DFT results

Formula & System & Theory & Remark & Long-range migration barrier from the lowest-energy site, charge state +2 [eV] \\
\hline
oxygen vacancy (V_O) in amorphous InGaZnO4 quenched at 270 K/ps & realization no. 5 of the 168-atom cell & HISS & a learned potential made the glass; not checked against measurements; the highest saddle's energy is only estimated; corrected for the glass's own relaxation; a lower path may be missing & 0.91 \\
vacant O site in amorphous In–Ga oxide (In:Ga = 1:1) & realization no. 2 of the 180-atom cell & DD-PBE0 & a learned potential made the glass; not checked against measurements; corrected for the glass's own relaxation & 1.22 \\